Simulation summary

When BaCu2TiS4 [Ama2, orthorhombic] is calculated with r²SCAN+rVV10, the magnetic moment is 0.0 μB per atom.
We ran r²SCAN on LaZr2RuSb [P4/nmm] and found that its calculated band gap is 0.0 eV.
We ran r²SCAN+rVV10 on ScTe2 [Immm] and found that its magnetic moment is 0.0 μB per atom.
When a (10-10) slab of ordered Cd0.5Zn0.5O [P3m1, trigonal] is calculated with r²SCAN (remark: may be polar), the surface energy is 0.8 J/m².
We ran r²SCAN on KU2N2Te2 [I4/mmm, tetragonal] and found that its magnetic moment is 0.4 μB per atom.
When the point defect H_{i} in LiTaS2 [R3m, rhombohedral] is calculated with the study of a defect (r²SCAN, against HSE06's band edges), the defect's formation energy in mid-gap, under the growth that favours it is 1.65 eV.
We ran HSE06 on H8Si9C4O15F6 [P1, triclinic] and found that its calculated band gap is 5.5 eV.
When a (10-1) slab of Sc6Nb2C7 [C2, monoclinic] is calculated with r²SCAN, the surface energy is 1.7 J/m².